At the r2SCAN+U level, a (1 0 0)-oriented surface of NaFe(SO4)F·2H2O (P21/m, No. 11) (top layer 2 H, then Na) shows a calculated surface gap of 3.60 eV.
According to r²SCAN, a (1 1 1)-oriented surface of ZnSc2O4 spinel (top layer half a plane of Sc, then Zn) has a calculated surface gap of 2.42 eV.
At the r2SCAN+rVV10 level, the (100) surface of As2Se2S (C2/m) (ending in Se over As) shows a calculated surface gap of 0.78 eV.
At the r2SCAN+U level, a (0 1 0)-oriented surface of BaY2NiO5 (Immm, No. 71) (top layer 2 O, then BaY2NiO) shows a calculated surface gap of 2.49 eV.